- methyl-terminated OSG (SiCOH) with Me/Si ≈ 0.33 (Si30C10O55H30 cell), reaction Si-CH3 + H2S → Si-SH + CH4 of one molecule with one Si-CH3 bond, for a single bond of 1.84 Å chosen as representative, the attacked Si having 3 O and 1 C nearest neighbours and the leaving C having 3 H and 1 Si at 110°, 111° and 111° to the bond, molecule adjacent prior to reaction: r²SCAN+rVV10 (remark: the glass is a bond-switching model) d(Si–C) between the attacked and leaving atoms 1.84 angstrom, distance of the molecule's sulfur atom from the attacked silicon atom 5.67 angstrom, separation between the incoming molecule's S and the transferred H 1.34 angstrom, leaving C–transferred H separation 3.19 angstrom